{"formula": "three-step thermal ALD of Ti5Si3 with Ti(CH3)Cl3, Si2Cl6 and H2 pulses, in that order, on Ti5Si3(0001) with mixed Si–Ti termination", "case": "doses: 10 Pa for 2 s then 100 Pa for 10 s then 100 Pa for 10 s, with 5 s purges", "xc": "a mean-field microkinetic model on optB88-vdW//rev-vdW-DF2 (worse than guessing on published processes)", "remark": "this model missed its lab check; growth from the precursor alone may be false; the model has no sink for the precursor's carbon, so any that stays limits growth; some by-products' volatility is assumed; saturation is unsure, as dense layers rebuild the surface; no growth of Ti5Si3, with solid C favoured; that may be false, as this functional puts deposition too far uphill", "net Si growth per cycle at 200 °C [atoms/nm²]": 0.00, "net Ti growth per cycle at 200 °C [atoms/nm²]": 0.00}
{"formula": "thermal ALD of TiSi2 on Si-terminated C49-TiSi2(021) (axes a < c < b) from Ti(N(CH3)2)4, then SiH3CH3", "case": "doses: 10 Pa for 2 s then 100 Pa for 10 s, with 5 s purges", "xc": "a mean-field microkinetic model on r2SCAN+rVV10//rev-vdW-DF2 (worse than guessing on published processes)", "remark": "this model missed its lab check; the model has no sink for the precursor's carbon, so any that stays limits growth; saturation is unsure, as dense layers rebuild the surface; no growth of TiSi2, with solid C favoured; that may be false, as this functional puts deposition too far uphill", "net Si growth per cycle at 100 °C [atoms/nm²]": 0.00, "net Ti growth per cycle at 100 °C [atoms/nm²]": 0.00, "net Si growth per cycle at 300 °C [atoms/nm²]": 0.00, "net Ti growth per cycle at 300 °C [atoms/nm²]": 0.00, "net Si growth per cycle at 400 °C [atoms/nm²]": 0.00, "net Ti growth per cycle at 400 °C [atoms/nm²]": 0.00}